Simulation summary

| compound | system | theory | maximum attractive force on the departing H atom [eV/Å] | vertical distance risen by H at the point of strongest force [Å] | polar emission angle as the H comes clear of the surface [degrees] | surface-parallel component of the H kinetic energy at escape [eV] | slab KE as H clears the surface [eV] | largest displacement of any substrate atom when the hydrogen atom breaks free of the surface [Å] |
|---|---|---|---|---|---|---|---|---|
| clean Ge(100)-p(2×2) buckled-dimer surface after addition of 4.7 HF per nm² | recoil ejection of H from the surface, PKA: H with 1 H–Ge bond to the surface, depth from topmost atom: 0.16 Å, E_PKA = 3.387 eV, direction: outward normal, cell: 1.28 nm², temperature: 0 K, one trajectory | r²SCAN molecular dynamics | 2.93 | 0.53 | 7 | 0.00 | 0.04 | 0.04 |